crystal	symmetry	system	theory	remark	directional harmonic mean hole mass ⟨1/mh*⟩⁻¹ [m₀]
Bi4Ti3O12 (BIT)	C2/m	+0.8% biaxial strain in the (001) plane	LDA	-	1.690
TiSiC2	P63mc	-	r²SCAN	-	1.835
GaAl5P6	Cm	-	GGA-PBE	-	0.408
SiO2	P6422	-2.4% biaxial strain in the (0001) plane, other dimensions held	GGA-PBE	doubtful	2.256